BEEF-vdW run on Mg4Rh2PtAu [R-3m], (10-10) surface, 5.1 Å film (remark: doubtful: it includes the strain energy of another functional's geometry) finished: specific surface energy = 1.55 J/m²
GGA-PBEsol run on (1 0 0) tetragonal MoPd7 surface [I4/mmm], d_slab = 9.7 Å finished: specific surface energy = 2.11 J/m²
GGA-PBEsol run on (1 0 1) tetragonal Y5Zn surface [P4/mmm], d_slab = 10.2 Å finished: specific surface energy = 1.25 J/m²
AM05 run on (0 0 1) tetragonal Mo2O6V surface [P4_2/mnm], d_slab = 12.5 Å (remark: doubtful: it includes the strain energy of another functional's geometry) finished: specific surface energy = 1.48 J/m²
DFT-LDA run on (1 0 0) tetragonal Cu2O2Se2Sr2Zn surface [I4/mmm], d_slab = 8.1 Å (remark: doubtful: it includes the strain energy of another functional's geometry) finished: specific surface energy = 1.13 J/m²
r²SCAN run on (1 1 0) orthorhombic AuCaZn3 surface [Cmcm], d_slab = 20.5 Å finished: specific surface energy = 0.81 J/m²
HSE run on (0 1 0) monoclinic Co2Sn3Y3 surface [C2/m], d_slab = 4.3 Å (remark: doubtful: it includes the strain energy of another functional's geometry) finished: specific surface energy = 1.46 J/m²
r2SCAN+SOC run on (11-20) rhombohedral ordered HfAs0.5P0.5 surface [R3m], d_slab = 7.3 Å (remark: doubtful: it includes the strain energy of another functional's geometry) finished: specific surface energy = 1.82 J/m²